Simulation summary

orthorhombic FeV₂O₅ (space group Cmcm); r²SCAN+U shifted to the HSE06 gap; long-wavelength index of refraction 2.65; optical dielectric constant 7.03; static electronic birefringence 0.665; Δn at 589 nm 2.280; photon energy at which the direct absorption coefficient reaches 1 μm⁻¹ 1.56 eV; calculated energy difference ΔE (absorption onset minus band gap) 0.17 eV
orthorhombic Sc₃RhGaAl₂Si₂ (space group Amm2); DFT-r2SCAN; avg. Bader vol. (Sc) 11.3 Å³; avg. Bader vol. (Rh) 28.9 Å³; avg. Bader vol. (Ga) 17.1 Å³; avg. Bader vol. (Al) 8.7 Å³; avg. Bader vol. (Si) 27.2 Å³
Cs2K2ZnBi2 (space group R-3m); r²SCAN+rVV10; shortest Zn–Bi distance 2.55 Å; shortest K–Bi distance 3.50 Å; shortest Cs–Zn distance 3.82 Å
monoclinic Tl₂WBr₄Cl₂ (space group C2/m); r²SCAN+U+rVV10; maximum integrated spin magnetization within an atomic sphere 1.25 Bohr magnetons
CuMoO3F2 (space group P21/m); r²SCAN+U; formation enthalpy -1.91 eV atom⁻¹
tetragonal InGa₂Te₄ (space group P-42m); r²SCAN+rVV10; optical reflectivity R at 450 nm 35 %; optical reflectivity R at 550 nm 31 %; optical reflectivity R at 633 nm 27 %; optical reflectivity R at 650 nm 26 %
cubic HeAs₂O₃ (space group Fd-3m); r²SCAN + spin-orbit coupling; r2SCAN band gap with spin-orbit coupling 4.44 eV
monoclinic Mg₈PtBi₂ (space group C2/m); DFT-r2SCAN; absorption cross section per particle volume (C_abs/V) for a small sphere immersed in water, 400 to 700 nm 14 μm²/μm³; absorption cross section per particle volume (C_abs/V) for a small sphere immersed in water, 700 to 1350 nm 5.4 μm²/μm³
rhombohedral HfTiN₂ (space group R-3m); DFT-r2SCAN; avg. Bader vol. (Hf) 10.5 Å³; avg. Bader vol. (Ti) 8.3 Å³; avg. Bader vol. (N) 11.8 Å³
tetragonal Zr₅Ge₃ (space group I4/mcm); DFT-r2SCAN; bulk modulus K 127 GPa
rhombohedral Ca₃PdPt₆B₂ (space group R-3m); DFT-r2SCAN; interband contribution to ε_2 at 3 eV 10; interband contribution to ε_2 at 5 eV 5.5
famatinite Cu₃SbS₄ (space group I-42m); DFT-r2SCAN; n(Cu 3d) per atom summed over filled states 9.7; centroid of the occupied Cu 3d PDOS (E_F = 0) -2.30 eV; n(Sb 5s) per atom summed over filled states 1.6; centroid of the occupied Sb 5s PDOS (E_F = 0) -10.95 eV; n(Sb 5p) per atom summed over filled states 2.5; n(S 3p) per atom summed over filled states 4.8
Zr3AuAl3Si2 (space group P-62m); DFT-r2SCAN; CIE 1976 lightness 78; color coordinate a* 0.00; CIELAB yellow-blue coordinate b* 5; CIELAB chroma C* 5
triclinic LiCuPa₂Se₆ (space group P1); r²SCAN+rVV10; band center ε_4p − E_VBM of occupied Se states -1.99 eV
Li2Ba2NpS5 (space group C2/m); DFT-r2SCAN; formation enthalpy -2.06 eV atom⁻¹
tetragonal Ti₅Mn₄Au (space group P4/mmm); DFT-r2SCAN; ω_p 3.60 eV; rms electron group velocity at E_F 3.14 ×10⁵ m/s; ρ·λ 13.2 ×10⁻¹⁶ Ω m²; ħω_p,min 3.32 eV; largest intraband plasma frequency 3.73 eV; resistivity scaling figure of merit ρλ for the best axis 12.2 ×10⁻¹⁶ Ω m²